First-principles data

We ran MACE-MPA-0 (machine-learned potential) on TiRu3CN3 in P3m1 and found that its lowest Γ-point phonon frequency excluding acoustic modes (imaginary reported as negative) is -84.78 cm⁻¹.